First-principles data

We ran HSE06 with spin–orbit coupling on electrons as charge carriers in Be2F5Rb (space group C2) and found that its Seebeck coefficient at 900 K and a carrier concentration of 1e+18 cm⁻³ is -567 μV K⁻¹, its Seebeck coefficient at 900 K and a carrier concentration of 1e+19 cm⁻³ is -370 μV K⁻¹ and its Seebeck coefficient at 900 K and a carrier concentration of 1e+20 cm⁻³ is -182 μV K⁻¹.